Calculated properties

| Crystal | System | Method | Remark | Result |
|---|---|---|---|---|
| otherwise hydrogen-covered silicon (001)-(2×1) surface | reaction Si2H6(g) → Si2H5* + H* (dissociative adsorption) at the two atoms of one dimer (bare Ge and bare Ge), 2.36 nm² surface cell | ωB97M-V//r2SCAN+rVV10 | r2SCAN+rVV10 missed its lab check on barriers | surface reaction barrier from the adsorbed reactant, E_act 0.60 eV; apparent barrier referenced to separated reactants 0.06 eV; activation energy of the reverse reaction 2.08 eV; overall energy barrier (largest rise from any state to a later one) 0.60 eV |
| bare AlN(10-10) | band of the Al-N stretch of N bonded to Al and two C (mixed with the motion of the slab's own bonds; one mode per cell) at the reacting site after the step SiMe3(NMe2) → SiMe3* + NMe2*, 0.9 nm² cell | r2SCAN+rVV10 | the product may have lower forms | mean bond length ⟨r⟩ of the stretching bonds 1.829 angstrom; bond-projected interatomic force constant in Cartesian coordinates 15.1 eV/Å²; contribution of the assigned motion to the band 46 % |
| wz-GaN:Zn,Zr with 16.7% Zn and 16.7% Zr as percentages of all cation sites | (0001) film, equibiaxial strain 0%, one SQS realization, cell contents Ga32Zn8Zr8N48 | r2SCAN+rVV10 | - | cell volume per cation 24.09 Å³; c/a 1.596; average internal structural parameter u 0.3826; mean biaxial stress (tension positive) 0.0 GPa |
| Al/Sc-terminated Al3Sc(111) with adsorbed Al(CH3)2ClI | - | RPBE//rev-vdW-DF2 | the same calculation in rev-vdW-DF2 missed its lab check; some starts fell apart, so it may be short-lived | formation energy (reference states: Al(s), CH4(g), HCl(g), HI(g), H2(g)) -1.51 eV |